When a Cl atom (in Cl3Hf; bonded to Hf; Cl-Hf 2.30 Å; one of 2 alike) of the adsorbed product of the step HfCl4 → HfCl3* + Cl* on bare α-quartz SiO2(0001), closed by siloxane bridges (surface coverage 0.70 nm⁻²) is calculated with r²SCAN+rVV10 (remark: the product may have lower forms), the Δz above the uppermost heavy atom of the adsorbate-free surface is 3.0 Å.

When the H_i–W_Hf complex in monoclinic HfO2 (net spin moment: 2 μB for charge +1, 1 μB for charge 0, metastable defect configuration for charge +1) is calculated with HISS (remark: this method missed its lab check), the ε(+/0) − E_v is 4.20 eV and the E_c − ε(+/0) is 2.38 eV.

We ran r²SCAN on Cd-doped SiGe (F-43m, 6.25% of Ge sites substituted, 1.5×10²¹ cm⁻³) (ordered alloy supercell, periodic charge-neutral doping, pristine r2SCAN lattice constants, SOC not included) (remark: the same calculation in HSE06 missed its lab check) and found that its rigid-band optical mass of the undoped host at the same hole density is 0.390 m0 and its unscreened plasma energy of the undoped host in the rigid-band approximation at the same hole concentration is 3.22 eV.

We ran r²SCAN ΔSCF on r²SCAN+rVV10 geometries on a Si atom (bonded to 2 H and 2 N, and to N of the surface) of intact adsorbed SiH2(NEt2)2 on clean, distorted cubic TaN(100) surface (surface coverage 0.65 nm⁻²) (remark: its lab check passed, but had no case like this; the thin slab distorts; the surface is metastable, as it has a lower form; the slab is probably too thin, so it may be 0.4 eV off) and found that its E_B(Si 2p3/2) (E_F = 0, calibrated to one experimental line) is 102.24 eV.

We ran HSE06 on the S_O–S_O complex in monoclinic Ga2O3 (charge +1, spin 1/2, on the O site with 3 Ga at a mean 1.91 Å and the O site with 3 Ga at a mean 1.91 Å, about Ci symmetry, nucleus: O with 4 Ga at 1.87 to 2.12 Å, 2.88 Å from the atom with the most spin, mean of 2 alike) (remark: this charge is never the stable one) and found that its N_p↑ − N_p↓ in the atom's PAW sphere is 0.012 electrons.

We ran rev-vdW-DF2 on near-surface diffusion of atomic O into the Ru(10-11) slab (oxygen coverage 1.5 nm⁻², from the most favorable site on the surface to the most favorable one at most 2.15 Å beneath it) (remark: this method missed its lab check) and found that its overall energy barrier without zero-point correction is 3.21 eV, its ZPE correction to E_a is -0.02 eV and its rate prefactor ν at 300 °C is 6.3e+12 s⁻¹.

When CH3CH(CH2)CH3 ligand loss from adsorbed Al(CH3CH(CH2)CH3)(acac) giving surface-bound Al(acac) and CH3CH(CH2)CH3 species on RuAl(110) (Al/Ru-terminated) (acac: acetylacetonate) is calculated with RPBE//rev-vdW-DF2, the activation energy from the adsorbed reactant is 0.55 eV.

When a Cl atom (bonded to W, and to Ir of the surface; one of 4 alike) of intact adsorbed WCl6 on clean Ir(111) (surface coverage 0.98 nm⁻²) is calculated with r²SCAN on r²SCAN+rVV10 geometries (remark: at best metastable, as a reacted form is lower), the ground-state Bader charge of Cl is -0.40 e, the atoms-in-molecules (AIM) charge on Cl with the core vacancy present and its charge counted is 0.03 e, the change in adsorbate Bader electron population from the ground state to the core-hole state (overestimates electron transfer) is 0.73 and the max–min spread in initial-state Cl 2p3/2 chemical shifts among like atoms is 0.06 eV.